Computed values

CuCd2InS4 in I-42m
functional: the study of doping limits (r²SCAN, against HSE06's band edges)
p-type Fermi level limit above Ev: 0.57 eV
EC − EF at the n-type doping limit: -0.06 eV

Al4SnC4(21-30) in P6_3mc
functional: DFT-r2SCAN
surface formation energy: 1.80 J/m2

Lu17Al6CrO36 in P1
functional: DFT-r2SCAN
average volume per atom: 12.2 Å³ per atom

ZrReSi in P-62m
functional: DFT-r2SCAN
ΔEf: -0.83 eV atom⁻¹

CaPt3As in P4/nmm
functional: DFT-r2SCAN
modulus of rigidity: 55 GPa
elastic modulus (E): 146 GPa

Zr3Pd3Sb4(110) in I-43d
functional: RPBE
remark: relaxed again to a volume 10% larger than its try's
C adsorption energy (RPBE): 2.55 eV

Sn7SiO16 in R-3
functional: r²SCANh
crystallographic density Dx: 7.39 g/cm³
formation energy with respect to competing phases: 193 meV/atom

VBe8Sn3Si4P16 in I-4
functional: HSEsol
crystallographic density Dx: 3.21 g/cm³
formation energy with respect to competing phases: 90 meV/atom

CsCr5S8 in C2/m
functional: DFT-r2SCAN
bulk modulus: 64 GPa

Cu2CdSnTe3Se in Cm
functional: DFT-r2SCAN
ΔEf: -0.31 eV atom⁻¹

Y5In2O2(011) in Imma
functional: r²SCAN+rVV10
surface formation energy: 1.07 J/m2

Ca2SnO4 (calcium orthostannate) in Pbam, (111)-oriented surface
functional: HSE06, as a correction to r²SCAN+rVV10
ionization potential from the HSE06 hybrid functional: 6.20 eV
electron affinity (EA) from the HSE06 hybrid functional: 1.66 eV